First-principles data

Sn2ZrTiO4S2 [I4mm]
functional: DFT-HSE06
calculated bandgap energy: 1.16 eV

TiNiCd [P-62m]
functional: DFT-r2SCAN
calculated bandgap energy: 0.00 eV

CdBiS2Cl [Pnma], -2% biaxial strain in the (100) plane
functional: DFT-PBEsol
calculated bandgap energy: 2.02 eV

orthorhombic IrWO₅ [Amm2, No. 38], -1.6% biaxial strain in the (001) plane
functional: rSCAN
calculated bandgap energy: 0.00 eV